Calculated properties

Within WC, tetragonal SnPbTe$_2$ [P4/mmm] is found to have a ΔH$_{mix}$ relative to PbTe (Fm-3m) and SnTe (Fm-3m) of 5.876 meV/atom.

Within optB88-vdW, Sn3PbTe4 [Pm-3m] is found to have a ΔH$_{mix}$ relative to PbTe (Fm-3m) and SnTe (Fm-3m) of 2.268 meV/atom.